a-InZnO (In:Zn = 5:1), In atom (bonded to 6 O; 3.09 Å from the defect) at interstitial H (charge -1; as H on metal; nearest metals In at 1.9 Å, In at 1.9 Å, In at 3.1 Å, In at 3.3 Å and Zn at 3.4 Å) | HSE06 on r2SCAN geometries (remark: such values missed their lab check, which had only other elements; a learned potential made the glass; usually not the lowest form at this charge) | C_Q(¹¹⁵In): -137 MHz